First-principles data

B<sub>2</sub>O<sub>4</sub>Pt (space group C2/c) was studied in r2SCAN, where its avg. NN distance at the Pt site (4 neighbors) equals 2.196 angstrom.